A neutral calcium-on-barium antisite defect (Ca_Ba) in PdCa3Ba [Pm-3m] (supercell size: 35 atoms) was studied in GAM, where its density of states N(E) averaged over approximately EF ± 0.4 eV equals 0.866 states/eV per atom.
Within LDA, Cu5CoTi6 [C2/m] is found to have a density of states N(E) averaged over approximately EF ± 0.4 eV of 1.188 states/eV per atom and a largest local spin magnetic moment μ_spin of 0.002 Bohr magnetons.